Calculated properties

Ta2ZrN3 (space group P-62c, No. 190) was studied in LAK, where its density of states within about 0.4 eV of the Fermi level equals 0.230 states/eV per atom.
Within HSE12, Pd4Te (space group P-421c, No. 114) is found to have a density of states within about 0.4 eV of the Fermi level of 0.284 states/eV per atom.
Within BEEF-vdW, SrMo2Ge2C (space group P4/mmm, No. 123) is found to have a density of states within about 0.4 eV of the Fermi level of 0.511 states/eV per atom.
WNb2AlC2 (space group P3m1, No. 156) was studied in HSEsol, where its density of states within about 0.4 eV of the Fermi level equals 0.344 states/eV per atom.